Simulation summary

DFT-r2SCAN gives a wurtzite-derived ZnSiN2(100) slab (10.5 Å film) an ionization potential (IP) of 5.65 eV.

PBEsol+D3(BJ) predicts that a rutile GeO2(110) slab in P42/mnm, No. 136 (6.3 Å film) has an ionization potential (IP) of 8.01 eV.

DFT-PBE predicts that a tetragonal HfZrO4(100) slab in I-4m2, No. 119 (6.0 Å film) has an ionization potential (IP) of 6.45 eV.

DFT-PBEsol predicts that an orthorhombic KC(100) slab in Immm, No. 71 (11.7 Å film) has an ionization potential (IP) of 3.85 eV.